a shorted capacitor of polar (Pca21) Hf0.5Zr0.5O2 (111) between Ru(0001) electrodes, 6 cation planes thick, ordered alloy, hcp Ru strained to fit the film, abrupt single-domain model, polarization counted from cubic fluorite, with Zn in place of all the outermost cations and 1 O removed for each outermost cation at its top interface, polarized away from the top interface, at the interface that the polarization points away from
functional: r²SCAN+rVV10
remark: not checked against measurements; the film reconstructed here
O(film)–Ru(electrode) contacts per unit interface area: 8.8 per nm²
minimum distance between O in the film and Ru in the electrode: 2.05 Å
average O(film)–Ru(electrode) bond length: 2.09 Å
Zn(film)–Ru(electrode) contacts per unit interface area: 22.1 per nm²
minimum distance between Zn in the film and Ru in the electrode: 2.57 Å
average Zn(film)–Ru(electrode) bond length: 2.83 Å